DFT results

* Ru atom dissolved interstitially in amorphous SrTiO$_3$, q = +3, midgap Fermi level, mean over the most stable site in each supercell: PBEsol on r2SCAN geometries (remark: not checked against measurements; a learned potential made the glass; this method may prefer other sites) solution energy (against bulk Ru) 2.40 eV, solution energy (against a free Ru atom) -5.36 eV
* Al$_3$Nb (I4/mmm, tetragonal), Sn-for-Nb substitution: PBEsol on r2SCAN geometries (remark: not checked against measurements) solution energy (against bulk Sn and bulk Nb) 4.41 eV
* interstitial Sb atom in organosilicate glass (SiCOH) with one methyl per three Si atoms, net charge 0, mean of per-cell minimum-energy sites: HSE06 on r2SCAN geometries (remark: not checked against measurements; the glass is a bond-switching model) solution energy (against a free Sb atom) -0.30 eV
* Ni2Al3 (P-3m1), Sc on Ni's site: RPBE on r2SCAN geometries (remark: not checked against measurements; may not be converged with the cell's size) solution energy (against bulk Sc and bulk Ni) 3.11 eV
* yttrium interstitial in amorphous hydrogenated silicon, 10 at.% hydrogen, net charge 0, mean of per-cell minimum-energy sites: PBEsol on r2SCAN geometries (remark: not checked against measurements; a learned potential made the glass; charge or spin leaves the guest in some cells; the glass settled further in some cells) solution energy (against bulk Y) -1.15 eV, solution energy (against a free Y atom) -5.77 eV
* TiAl3 (I4/mmm), He trapped at a vacancy of Al, the lowest of the inequivalent Al sites, He next to 4 Ti and 8 Al, including the vacancy's formation, He taken from He gas, removed Al referred to the pure element: r2SCAN+rVV10 on rescaled r2SCAN geometries (remark: not checked against measurements) solution energy (without zero-point energy) 3.51 eV, solution energy (with zero-point energy from r2SCAN) 3.57 eV
* RhSi (Pnma, orthorhombic), P interstitial, minimum-energy position, for PH$_3$ decomposing to dissolved P and free H$_2$: PBEsol on rescaled r2SCAN geometries (remark: not checked against measurements; the lowest interstitial has a host atom off its site, which may take a high barrier to reach; in the undisturbed crystal it would dissolve less, bind to vacancies more strongly and perhaps move faster) solution energy (without zero-point energy) 2.61 eV, solution energy (with zero-point energy from r2SCAN) 2.44 eV
* TiSi (Pnma), Y on Ti's site: PBEsol on r2SCAN geometries (remark: not checked against measurements) solution energy (against bulk Y and bulk Ti) 1.11 eV
* Ni3Si (Pm-3m), Li on Si's site, rich limits set by the pure elements or spontaneous vacancies, ignoring other compounds: RPBE on r2SCAN geometries (remark: not checked against measurements) solution energy (Ni-rich, Li from bulk Li) 0.10 eV, solution energy (Si-rich, Li from bulk Li) 1.80 eV
* AlCTa$_2$ (P6$_3$/mmc, hexagonal), Fe-for-Al substitution: PBEsol on r2SCAN geometries (remark: not checked against measurements) solution energy (against bulk Fe and bulk Al) 1.27 eV
* Al$_3$Ru$_2$ (I4/mmm, tetragonal), Br trapped at a vacancy of Ru, Br with 4 Ru and 5 Al neighbors, one Al leaving its site to form the antisite Al_Ru, incl. vacancy formation, μ_Br from HBr consumed and H$_2$ released, μ_Ru from pure Ru: PBEsol on rescaled r2SCAN geometries (remark: not checked against measurements) solution energy (without zero-point energy) 4.13 eV, solution energy (with zero-point energy from r2SCAN) 4.14 eV
* AlCV$_2$ (P6$_3$/mmc, hexagonal), N trapped at a vacancy of V, N with 3 Al and 2 V neighbors, including V vacancy formation, chemical potentials from gaseous N$_2$ for N and the pure element for V: r2SCAN+rVV10 on rescaled r2SCAN geometries (remark: not checked against measurements) solution energy (without zero-point energy) 2.84 eV, solution energy (with zero-point energy from r2SCAN) 2.87 eV
* Rh (Fm-3m, cubic), Os at a substitutional site: r²SCAN (remark: not checked against measurements) solution energy (against bulk Os) 0.06 eV
* Ni2Si (Pnma), Li on Ni's site, the lowest of the inequivalent sites, rich limits set by the pure elements or spontaneous vacancies, ignoring other compounds: PBEsol on r2SCAN geometries (remark: not checked against measurements) solution energy (Ni-rich, Li from bulk Li) 0.45 eV, solution energy (Si-rich, Li from bulk Li) -0.49 eV
* Al (Fm-3m, cubic), Ru at a substitutional site: r²SCAN (remark: not checked against measurements) solution energy (against bulk Ru) -1.75 eV
* B$_2$Zr (P6/mmm, hexagonal), Pt-for-B substitution, chemical potentials bounded by the elemental phases or spontaneous vacancy formation, competing compounds not considered: RPBE on r2SCAN geometries (remark: not checked against measurements; may not be converged with the cell's size) solution energy (Zr-rich, Pt from bulk Pt) 2.05 eV, solution energy (B-rich, Pt from bulk Pt) 3.55 eV